Calculations on gas-phase ligand exchange between IrF6 and Al(CH3)2Cl to form IrClF5 and Al(CH3)2F with ωB97M-V//ωB97X-D3(BJ) yield an Eckart tunneling correction factor for the highest transition state at 100 °C of 1, an Eckart tunneling correction factor for the highest transition state at 200 °C of 1, an Eckart tunneling correction factor for the highest transition state at 300 °C of 1 and an Eckart tunneling correction factor for the highest transition state at 400 °C of 1.
With ωB97M-V//ωB97X-D3(BJ), we obtain for the gas-phase abstraction pathway from MoO2Br2 + H to MoO2Br + HBr an Eckart tunneling correction factor for the highest transition state at 100 °C of 1.1, an Eckart tunneling correction factor for the highest transition state at 200 °C of 1, an Eckart tunneling correction factor for the highest transition state at 300 °C of 1 and an Eckart tunneling correction factor for the highest transition state at 400 °C of 1.
Calculations on the silylation channel of the gas-phase YCl3 + SiH4 reaction leading to Y(SiH3)Cl2 + HCl with ωB97M-V//ωB97X-D3(BJ) yield an Eckart tunneling correction factor for the highest transition state at 100 °C of 1, an Eckart tunneling correction factor for the highest transition state at 200 °C of 1, an Eckart tunneling correction factor for the highest transition state at 300 °C of 1 and an Eckart tunneling correction factor for the highest transition state at 400 °C of 1.
Calculations on the gas-phase abstraction Si(CH3)3(N(CH3)2) + CH3 → Si(CH2)(CH3)2(N(CH3)2) + CH4 with ωB97M-V//ωB97X-D3(BJ) yield an Eckart tunneling correction factor for the highest transition state at 100 °C of 12, an Eckart tunneling correction factor for the highest transition state at 200 °C of 4.2, an Eckart tunneling correction factor for the highest transition state at 300 °C of 2.6 and an Eckart tunneling correction factor for the highest transition state at 400 °C of 2.
Calculations on the gas-phase reaction Si(CH3)3(N(CH3)2) + Si(OCH3)(OSiH3)3 → Si(CH3)3(OCH3) + Si(OSiH3)3(N(CH3)2) (second reactant: a molecular model of a methoxy group; surface modeled: silica) with ωB97M-V//ωB97X-D3(BJ) yield an Eckart tunneling correction factor for the highest transition state at 100 °C of 1, an Eckart tunneling correction factor for the highest transition state at 200 °C of 1, an Eckart tunneling correction factor for the highest transition state at 300 °C of 1 and an Eckart tunneling correction factor for the highest transition state at 400 °C of 1.
With ωB97M-V//ωB97X-D3(BJ), we obtain for the gas-phase reaction Ru(EtCp)(dmpd) + Si(OH)4 → Ru(OSi(OH)3)(EtCp) + Hdmpd (second reactant: a molecular model of a silanol, in a model with no Si-H; surface modeled: silica; Hdmpd: 2,4-dimethyl-1,3-pentadiene, dmpd: 2,4-dimethylpentadienyl) an Eckart tunneling correction factor for the highest transition state at 100 °C of 1, an Eckart tunneling correction factor for the highest transition state at 200 °C of 1, an Eckart tunneling correction factor for the highest transition state at 300 °C of 1 and an Eckart tunneling correction factor for the highest transition state at 400 °C of 1.
With ωB97M-V//ωB97X-D3(BJ), we obtain for the gas-phase ligand exchange SiH2I2 + Zn(C2H5)2 → SiH2ICH2CH3 + Zn(C2H5)I an Eckart tunneling correction factor for the highest transition state at 100 °C of 1, an Eckart tunneling correction factor for the highest transition state at 200 °C of 1, an Eckart tunneling correction factor for the highest transition state at 300 °C of 1 and an Eckart tunneling correction factor for the highest transition state at 400 °C of 1.
Calculations on the gas-phase insertion GeCl4 + SiCl2 → GeCl3SiCl3 with ωB97M-V//ωB97X-D3(BJ) yield an Eckart tunneling correction factor for the highest transition state at 100 °C of 1, an Eckart tunneling correction factor for the highest transition state at 200 °C of 1, an Eckart tunneling correction factor for the highest transition state at 300 °C of 1 and an Eckart tunneling correction factor for the highest transition state at 400 °C of 1.
With ωB97M-V//ωB97X-D3(BJ), we obtain for the gas-phase insertion SiH(CH3)3 + SiHCl → CH3Si(CH3)2SiH2Cl an Eckart tunneling correction factor for the highest transition state at 100 °C of 1, an Eckart tunneling correction factor for the highest transition state at 200 °C of 1, an Eckart tunneling correction factor for the highest transition state at 300 °C of 1 and an Eckart tunneling correction factor for the highest transition state at 400 °C of 1.
With ωB97M-V//ωB97X-D3(BJ), we obtain for the gas-phase protolysis Ti(N(CH3)2)4 + N2H4 → Ti(N(CH3)2)3(NH2NH) + HN(CH3)2 an Eckart tunneling correction factor for the highest transition state at 100 °C of 2.2, an Eckart tunneling correction factor for the highest transition state at 200 °C of 1.6, an Eckart tunneling correction factor for the highest transition state at 300 °C of 1.4 and an Eckart tunneling correction factor for the highest transition state at 400 °C of 1.3.
With ωB97M-V//ωB97X-D3(BJ), we obtain for the silylation channel of the gas-phase Nb(CH3O)5 + Si2H6 reaction leading to Nb(CH3O)4(SiH3) + SiH3OCH3 an Eckart tunneling correction factor for the highest transition state at 100 °C of 1, an Eckart tunneling correction factor for the highest transition state at 200 °C of 1, an Eckart tunneling correction factor for the highest transition state at 300 °C of 1 and an Eckart tunneling correction factor for the highest transition state at 400 °C of 1.
Calculations on the oxidative addition step from Ru(dmbd)(CO)2 and CH4 to RuH(dmbd)(CH3)(CO)2 (gas phase) (dmbd: 2,3-dimethylbutadiene) with ωB97M-V//ωB97X-D3(BJ) yield an Eckart tunneling correction factor for the highest transition state at 100 °C of 1.5, an Eckart tunneling correction factor for the highest transition state at 200 °C of 1.3, an Eckart tunneling correction factor for the highest transition state at 300 °C of 1.2 and an Eckart tunneling correction factor for the highest transition state at 400 °C of 1.1.
Calculations on the protonolysis reaction MoOCl4(g) + HI(g) → MoOCl3I(g) + HCl(g) with ωB97M-V//ωB97X-D3(BJ) yield an Eckart tunneling correction factor for the highest transition state at 100 °C of 1.1, an Eckart tunneling correction factor for the highest transition state at 200 °C of 1.1, an Eckart tunneling correction factor for the highest transition state at 300 °C of 1 and an Eckart tunneling correction factor for the highest transition state at 400 °C of 1.
Calculations on the gas-phase addition MoOCl3 + BH3 → MoH(BH2O)Cl3 with ωB97M-V//ωB97X-D3(BJ) yield an Eckart tunneling correction factor for the highest transition state at 100 °C of 1, an Eckart tunneling correction factor for the highest transition state at 200 °C of 1, an Eckart tunneling correction factor for the highest transition state at 300 °C of 1 and an Eckart tunneling correction factor for the highest transition state at 400 °C of 1.
With ωB97M-V//ωB97X-D3(BJ), we obtain for the gas-phase abstraction Ni(dmap)2 + H → Ni(CH3N(CH3)CHCH(CH3)O)(dmap) + H2 (dmap: 1-dimethylamino-2-propoxide) (remark: spin-contaminated) an Eckart tunneling correction factor for the highest transition state at 100 °C of 3.2, an Eckart tunneling correction factor for the highest transition state at 200 °C of 2, an Eckart tunneling correction factor for the highest transition state at 300 °C of 1.6 and an Eckart tunneling correction factor for the highest transition state at 400 °C of 1.4.
With ωB97M-V//ωB97X-D3(BJ), we obtain for the gas-phase protolysis Pt(MeCp)(CH3)3 + CH3CH(CH3)OH → Pt(CH3CH(CH3)O)(MeCp)(CH3)2 + CH4 an Eckart tunneling correction factor for the highest transition state at 100 °C of 4.6, an Eckart tunneling correction factor for the highest transition state at 200 °C of 2.3, an Eckart tunneling correction factor for the highest transition state at 300 °C of 1.7 and an Eckart tunneling correction factor for the highest transition state at 400 °C of 1.5.
With ωB97M-V//ωB97X-D3(BJ), we obtain for the gas-phase reaction Si(CH3)3(N(CH3)2) + Si(OCH3)(OSiH3)3 → Si(CH3)3(OSi(OSiH3)3) + N(CH3)3 (second reactant: a molecular model of a methoxy group; surface modeled: silica) an Eckart tunneling correction factor for the highest transition state at 100 °C of 1.3, an Eckart tunneling correction factor for the highest transition state at 200 °C of 1.2, an Eckart tunneling correction factor for the highest transition state at 300 °C of 1.1 and an Eckart tunneling correction factor for the highest transition state at 400 °C of 1.1.
With ωB97M-V//ωB97X-D3(BJ), we obtain for the gas-phase reaction CH3CH2OH + Si(CH3)(OSiH3)3 → CH4 + Si(OSiH3)3(OCH2CH3) (second reactant: a molecular model of a methyl; surface modeled: a low-k organosilicate) an Eckart tunneling correction factor for the highest transition state at 100 °C of 3.2, an Eckart tunneling correction factor for the highest transition state at 200 °C of 1.9, an Eckart tunneling correction factor for the highest transition state at 300 °C of 1.5 and an Eckart tunneling correction factor for the highest transition state at 400 °C of 1.4.
Calculations on the gas-phase exchange reaction of platinum acetylacetonate, Pt(acac)2, with Zn(C2H5)2 yielding Pt(C2H5)(acac) and Zn(C2H5)(acac) (acac: acetylacetonate) with ωB97M-V//ωB97X-D3(BJ) yield an Eckart tunneling correction factor for the highest transition state at 100 °C of 1, an Eckart tunneling correction factor for the highest transition state at 200 °C of 1, an Eckart tunneling correction factor for the highest transition state at 300 °C of 1 and an Eckart tunneling correction factor for the highest transition state at 400 °C of 1.
Calculations on the gas-phase reaction MoF6 + Si(NH2)(OSiH3)3 → Mo(NHSi(OSiH3)3)F5 + HF (second reactant: a molecular model of an amino group on oxide; surface modeled: silicon oxynitride) with ωB97M-V//ωB97X-D3(BJ) yield an Eckart tunneling correction factor for the highest transition state at 100 °C of 1, an Eckart tunneling correction factor for the highest transition state at 200 °C of 1, an Eckart tunneling correction factor for the highest transition state at 300 °C of 1 and an Eckart tunneling correction factor for the highest transition state at 400 °C of 1.
Calculations on RuCl2(CO)2 + NH3 → RuH(NH2)Cl2(CO)2 (gas phase, oxidative addition) with ωB97M-V//ωB97X-D3(BJ) yield an Eckart tunneling correction factor for the highest transition state at 100 °C of 1.7, an Eckart tunneling correction factor for the highest transition state at 200 °C of 1.4, an Eckart tunneling correction factor for the highest transition state at 300 °C of 1.2 and an Eckart tunneling correction factor for the highest transition state at 400 °C of 1.2.
Calculations on the protonolysis reaction TiF4 + CH3CH(CH3)OH → Ti(CH3CH(CH3)O)F3 + HF in the gas phase with ωB97M-V//ωB97X-D3(BJ) yield an Eckart tunneling correction factor for the highest transition state at 100 °C of 1.2, an Eckart tunneling correction factor for the highest transition state at 200 °C of 1.1, an Eckart tunneling correction factor for the highest transition state at 300 °C of 1.1 and an Eckart tunneling correction factor for the highest transition state at 400 °C of 1.1.
Calculations on the gas-phase reaction MoOF4 + cyclo[NHSiH2NHSiH2] → MoO(cyclo[NSiH2NHSiH2])F3 + HF (second reactant: a molecular model of a silazane ring of two Si; surface modeled: silicon nitride) with ωB97M-V//ωB97X-D3(BJ) (ωB97X-V for some structures) yield an Eckart tunneling correction factor for the highest transition state at 100 °C of 1, an Eckart tunneling correction factor for the highest transition state at 200 °C of 1, an Eckart tunneling correction factor for the highest transition state at 300 °C of 1 and an Eckart tunneling correction factor for the highest transition state at 400 °C of 1.
With ωB97M-V//ωB97X-D3(BJ), we obtain for gas-phase ligand exchange between GeCl4 and AlH3 to form GeHCl3 and AlH2Cl an Eckart tunneling correction factor for the highest transition state at 100 °C of 1, an Eckart tunneling correction factor for the highest transition state at 200 °C of 1, an Eckart tunneling correction factor for the highest transition state at 300 °C of 1 and an Eckart tunneling correction factor for the highest transition state at 400 °C of 1.
With ωB97M-V//ωB97X-D3(BJ), we obtain for the gas-phase insertion pathway from SiBr4 + SiH2 to SiH2BrSiBr3 an Eckart tunneling correction factor for the highest transition state at 100 °C of 1, an Eckart tunneling correction factor for the highest transition state at 200 °C of 1, an Eckart tunneling correction factor for the highest transition state at 300 °C of 1 and an Eckart tunneling correction factor for the highest transition state at 400 °C of 1.
With ωB97M-V//ωB97X-D3(BJ), we obtain for the protonolysis reaction NbBr5(g) + N2H4(g) → Nb(NH2NH)Br4(g) + HBr(g) an Eckart tunneling correction factor for the highest transition state at 100 °C of 1, an Eckart tunneling correction factor for the highest transition state at 200 °C of 1, an Eckart tunneling correction factor for the highest transition state at 300 °C of 1 and an Eckart tunneling correction factor for the highest transition state at 400 °C of 1.
With ωB97M-V//ωB97X-D3(BJ), we obtain for gas-phase ligand exchange between SiF4 and Al(C2H5)3 to form SiF3CH2CH3 and Al(C2H5)2F an Eckart tunneling correction factor for the highest transition state at 100 °C of 1, an Eckart tunneling correction factor for the highest transition state at 200 °C of 1, an Eckart tunneling correction factor for the highest transition state at 300 °C of 1 and an Eckart tunneling correction factor for the highest transition state at 400 °C of 1.
Calculations on the gas-phase reaction Ru(C6H6) + Si(OH)4 → RuH(OSi(OH)3)(C6H6) (second reactant: a molecular model of a silanol, in a model with no Si-H; surface modeled: silica) with ωB97M-V//ωB97X-D3(BJ) (ωB97X-V for some structures) (remark: another of the model's groups binds in the highest saddle, which may lie too low) yield an Eckart tunneling correction factor for the highest transition state on the singlet pathway at 100 °C of 1, an Eckart tunneling correction factor for the highest transition state on the singlet pathway at 200 °C of 1, an Eckart tunneling correction factor for the highest transition state on the singlet pathway at 300 °C of 1 and an Eckart tunneling correction factor for the highest transition state on the singlet pathway at 400 °C of 1.
With ωB97M-V//ωB97X-D3(BJ), we obtain for the addition reaction MoO2F2 + HCl → MoO(OH)ClF2 in the gas phase an Eckart tunneling correction factor for the highest transition state at 100 °C of 2, an Eckart tunneling correction factor for the highest transition state at 200 °C of 1.5, an Eckart tunneling correction factor for the highest transition state at 300 °C of 1.3 and an Eckart tunneling correction factor for the highest transition state at 400 °C of 1.2.
Calculations on the protonolysis reaction Si(CH3)4(g) + HCOOH(g) → Si(CH3)3(OCHO)(g) + CH4(g) with ωB97M-V//ωB97X-D3(BJ) yield an Eckart tunneling correction factor for the highest transition state at 100 °C of 2.3, an Eckart tunneling correction factor for the highest transition state at 200 °C of 1.6, an Eckart tunneling correction factor for the highest transition state at 300 °C of 1.4 and an Eckart tunneling correction factor for the highest transition state at 400 °C of 1.3.
With ωB97M-V//ωB97X-D3(BJ), we obtain for the gas-phase silylation Si(CH3)3(N(CH3)2) + Si2H6 → CH3Si(CH3)2SiH3 + SiH3N(CH3)2 an Eckart tunneling correction factor for the highest transition state at 100 °C of 1, an Eckart tunneling correction factor for the highest transition state at 200 °C of 1, an Eckart tunneling correction factor for the highest transition state at 300 °C of 1 and an Eckart tunneling correction factor for the highest transition state at 400 °C of 1.
Calculations on gas-phase ligand exchange between IrF6 and Zn(C2H5)2 to form Ir(C2H5)F5 and Zn(C2H5)F with ωB97M-V//ωB97X-D3(BJ) yield an Eckart tunneling correction factor for the highest transition state at 100 °C of 1, an Eckart tunneling correction factor for the highest transition state at 200 °C of 1, an Eckart tunneling correction factor for the highest transition state at 300 °C of 1 and an Eckart tunneling correction factor for the highest transition state at 400 °C of 1.